According to ωB97M-V//ωB97X-D3(BJ), the unimolecular decomposition of the free ScCl₃(AsH₃) cation to Cl + ScCl₂(AsH₃)⁺ (remark: not checked against measurements) has a dissociation energy at 0 K of 1.66 eV.
At the ωB97M-V//ωB97X-D3(BJ) level, the gas-phase dissociation [(Al(NMe2)3)2]⁺ (rearranged) → Al(NMe2)3⁺ + Al(NMe2)3 (remark: not checked against measurements) shows a dissociation energy at 0 K of 2.91 eV.
At the ωB97M-V//ωB97X-D3(BJ) level, the gas-phase unimolecular decomposition of the Ga(O)H cation to GaH + O⁺ (remark: not checked against measurements) shows a dissociation energy at 0 K of 8.22 eV.
According to ωB97M-V//ωB97X-D3(BJ), the unimolecular decomposition of the free IrO₃ cation to O + IrO₂⁺ (remark: not checked against measurements; the double hybrid and the other functionals disagree; unsure, as CCSD(T) disagrees) has a dissociation energy at 0 K of 4.06 eV.